Computed values

According to r2SCAN, a La substitutional on Ba (La_Ba) in BaAgAsTe3 (No. 11) (1 out of 4) has a cell length a of 8.676 Å, a b lattice parameter of 4.564 Å, a cell length c of 9.874 Å, a mean distance between the dopant and its 10 nearest neighbours of 3.488 Å and a ΔV_atom/V_atom of -0.447 %.
At the PBEsol level, a Lu substitutional on Cd (Lu_Cd) in černýite (copper cadmium tin sulfide) (1 out of 4) shows a cell length a of 5.573 Å, a cell length c of 10.81 Å, a mean distance between the dopant and its 4 nearest neighbours of 2.533 Å and a ΔV_atom/V_atom of 1.352 %.
At the PBEsol level, Mo2Ru3Ni (No. 187) shows a cell length a of 2.722 Å and a cell length c of 12.73 Å.
According to r2SCAN, a Mg substitutional on Pb (Mg_Pb) in alpha-lead dioxide (No. 60) (x_Mg = 12.5%) has a cell length a of 4.875 Å, a b lattice parameter of 6.065 Å, a cell length c of 5.513 Å, a mean distance between the dopant and its 6 nearest neighbours of 2.076 Å and a ΔV_atom/V_atom of -1.429 %.
At the r2SCAN level, Sc3Sb2S (No. 164) shows a cell length a of 3.982 Å and a cell length c of 9.909 Å.
According to r2SCAN, a Re substitutional on Al (Re_Al) in B2 rhodium aluminide (1 out of 16) has a cell length a of 2.991 Å, a mean distance between the dopant and its 8 nearest neighbours of 2.622 Å and a ΔV_atom/V_atom of 1.363 %.
At the r2SCAN level, a Co substitutional on Mn (Co_Mn) in MnPt7 (No. 139) (1 out of 4) shows a cell length a of 5.553 Å, a cell length c of 7.836 Å, a mean distance between the dopant and its 12 nearest neighbours of 2.761 Å and a ΔV_atom/V_atom of -0.365 %.
According to r2SCAN, LaCoPdSb2 (No. 129) has a cell length a of 4.558 Å, a cell length c of 10.13 Å, a calculated density of 8.646 g cm⁻³, an average distance from each atom to its closest neighbor of 2.722 Å and a minimum nearest-neighbour distance of 2.485 Å.
According to r2SCAN+D3(BJ), TaMoS3Se (No. 156) has a cell length a of 3.279 Å and a cell length c of 24.89 Å.
According to r2SCAN, Lu substituting for Ca in CaWO4 (C2/c) (1 in 4) (remark: doubtful) has a cell length a of 7.310 Å, a b lattice parameter of 11.18 Å, a cell length c of 5.171 Å and a ΔV_atom/V_atom of -2.664 %.
According to r2SCAN, SrCaInN (Cmcm) has a cell length a of 3.636 Å, a b lattice parameter of 21.59 Å and a cell length c of 4.971 Å.
At the r2SCAN level, an Au substitutional on Ru (Au_Ru) in RuRh2Ga3 (No. 164) (x_Au = 25%) shows a cell length a of 4.238 Å, a cell length c of 10.64 Å, a mean distance between the dopant and its 8 nearest neighbours of 2.731 Å and a ΔV_atom/V_atom of 2.467 %.
At the HSE06 level, S substituting for O (site 5 of 7) in Zn3Mo2O9 (P21/m) (1 in 36) shows a cell length a of 7.858 Å, a b lattice parameter of 7.124 Å, a cell length c of 8.524 Å, a mean distance between the dopant and its 2 nearest neighbours of 2.262 Å and a ΔV_atom/V_atom of 0.912 %.
At the PBEsol level, a Pb substitutional on Ge (Pb_Ge) (4-fold site) in YPt2Ge2 (No. 67) (1 out of 12) shows a cell length a of 5.826 Å, a b lattice parameter of 5.763 Å, a cell length c of 10.94 Å, a mean distance between the dopant and its 4 nearest neighbours of 2.742 Å and a ΔV_atom/V_atom of 1.550 %.
At the r2SCAN level, a Te substitutional on Sb (Te_Sb) (site 3 of 3) in ordered In0.8Al0.2Sb (No. 119) (x_Te = 10%) shows a cell length a of 4.613 Å, a cell length c of 32.62 Å, a mean distance between the dopant and its 4 nearest neighbours of 2.938 Å and a ΔV_atom/V_atom of 2.136 %.
At the r2SCAN level, Mg2La3In4 (No. 12) shows a cell length a of 11.78 Å, a b lattice parameter of 4.979 Å and a cell length c of 9.541 Å.
According to r2SCAN, In3N2As (No. 8) has a cell length a of 14.14 Å, a b lattice parameter of 3.781 Å and a cell length c of 8.883 Å.
At the r2SCAN level, Cu2CdSnSSe3 (No. 8) shows a cell length a of 8.174 Å, a b lattice parameter of 8.187 Å and a cell length c of 6.962 Å.
At the r2SCAN+D3(BJ) level, a Re substitutional on Ga (Re_Ga) in 2H-gallium(II) sulfide (1 out of 16) shows a cell length a of 3.586 Å, a cell length c of 15.40 Å, a mean distance between the dopant and its 4 nearest neighbours of 2.311 Å and a ΔV_atom/V_atom of -0.338 %.
At the r2SCAN level, Cl substituting for Te (site 2 of 3) in a sheet of Ta2Te3 (1 in 18) shows a cell length a of 3.503 Å, a b lattice parameter of 20.51 Å, a thickness excluding van der Waals radii of 4.880 Å, a mean distance between the dopant and its 3 nearest neighbours of 2.540 Å and a relative change in area per atom of -0.042 %.
At the r2SCAN level, an In substitutional on Ga (In_Ga) (site 1 of 2) in ordered Ga0.375Al0.625As (No. 25) (1 out of 6) shows a cell length a of 4.036 Å, a b lattice parameter of 8.065 Å, a cell length c of 11.39 Å, a mean distance between the dopant and its 4 nearest neighbours of 2.598 Å and a ΔV_atom/V_atom of 1.414 %.
At the r2SCAN level, a W substitutional on Nb (W_Nb) (next to 8 Mo and 6 Nb) in Nb4Mo5 (No. 164) (1 out of 16) shows a cell length a of 4.524 Å, a cell length c of 8.387 Å, a mean distance between the dopant and its 14 nearest neighbours of 2.952 Å and a ΔV_atom/V_atom of -0.362 %.
At the r2SCAN level, a Sn substitutional on Al (Sn_Al) in Nb4Al3 (No. 65) (1 out of 12) shows a cell length a of 5.202 Å, a b lattice parameter of 9.047 Å, a cell length c of 5.042 Å, a mean distance between the dopant and its 12 nearest neighbours of 2.876 Å and a ΔV_atom/V_atom of 1.206 %.
According to r2SCAN, MgTiNi (No. 129) has a cell length a of 3.006 Å and a cell length c of 10.37 Å.
According to r2SCAN, Fe3Co (No. 129) has a cell length a of 2.833 Å and a cell length c of 11.49 Å.
According to PBEsol, Hf2CoNi3Si4 (No. 115) has a cell length a of 3.701 Å and a cell length c of 9.618 Å.
At the HSE06 level, a Te substitutional on Se (Te_Se) (site 2 of 4) in Li2ZnSnSe4 (No. 7) (1 out of 16) shows a cell length a of 6.781 Å, a b lattice parameter of 7.104 Å, a cell length c of 10.83 Å, a mean distance between the dopant and its 4 nearest neighbours of 2.703 Å and a ΔV_atom/V_atom of 1.476 %.
According to r2SCAN, Ti4Al7Ge (C2) (middle pair) has a cell length a of 5.567 Å, a b lattice parameter of 24.23 Å, a cell length c of 5.567 Å and a minimum Ge–Ge separation of 3.869 Å.
At the r2SCAN level, a Pt substitutional on Ni (Pt_Ni) in PdNiGe (No. 129) (1 out of 8) shows a cell length a of 3.638 Å, a cell length c of 6.256 Å, a mean distance between the dopant and its 8 nearest neighbours of 2.536 Å and a ΔV_atom/V_atom of 2.276 %.
At the r2SCAN level, ordered Sn0.125Ge0.625Si0.25 (No. 6) shows a cell length a of 6.662 Å, a b lattice parameter of 4.027 Å and a cell length c of 6.997 Å.
At the r2SCAN level, a Bi substitutional on Ge (Bi_Ge) in La3Al4Ge2 (No. 12) (1 out of 6) shows a cell length a of 11.73 Å, a b lattice parameter of 4.375 Å, a cell length c of 8.806 Å, a mean distance between the dopant and its 3 nearest neighbours of 2.714 Å and a ΔV_atom/V_atom of 1.817 %.
At the r2SCAN level, a Ba substitutional on Sr (Ba_Sr) in Sr2CaZn3Sn4 (No. 21) (1 out of 6) shows a cell length a of 6.693 Å, a b lattice parameter of 6.700 Å, a cell length c of 12.02 Å, a mean distance between the dopant and its 16 nearest neighbours of 3.728 Å and a ΔV_atom/V_atom of 0.843 %.